According to HISS, a (110) thin film of Hf₅RuRh₄ (about 9 Å thick, with Cu for the outermost Rh) has a near-Fermi-level density of states (DOS, window half-width ≈ 0.2 eV) of 0.775 states/eV per atom.

According to AM05, orthorhombic CrCo₂ (space group Cmcm) has a near-Fermi-level density of states (DOS, window half-width ≈ 0.2 eV) of 1.114 states/eV per atom.

At the LDA level, a (001)-oriented surface of tetragonal YNi₄As₂ (space group P4₂/mnm) (7.5 Å film) shows a near-Fermi-level density of states (DOS, window half-width ≈ 0.2 eV) of 0.969 states/eV per atom.

At the WC level, cubic AgInSn (space group F-43m) shows a near-Fermi-level density of states (DOS, window half-width ≈ 0.2 eV) of 0.399 states/eV per atom, a mean magnitude of the group velocity on the Fermi surface of 11.87 10⁵ m/s, a G_VRH of 12.46 GPa, a Hill-averaged Young's modulus of 35.05 GPa, an elastic stiffness constant C11 of 78.37 GPa and an elastic stiffness constant C12 of 54.86 GPa.